Simulation summary

According to r2SCAN with the RPA's correction, a neutral O vacancy in CaLaAlO4 (I4mm) has a formation energy of a neutral vacancy of the highest-electronegativity element, including the random phase approximation correction of 6.97 eV.
At the r2SCAN with the RPA's correction level, a neutral silicon vacancy (V_Si) in Sc₃Si₅ (No. 189) shows a formation energy of a neutral vacancy of the highest-electronegativity element, including the random phase approximation correction of 0.40 eV.
According to r2SCAN with the RPA's correction, a neutral nitrogen vacancy (V_N) in rocksalt HfN has a formation energy of a neutral vacancy of the highest-electronegativity element, including the random phase approximation correction of 3.34 eV.
According to r2SCAN with the RPA's correction, a neutral ruthenium vacancy (V_Ru) in MoRu₃ (No. 194) has a formation energy of a neutral vacancy of the highest-electronegativity element, including the random phase approximation correction of 2.97 eV.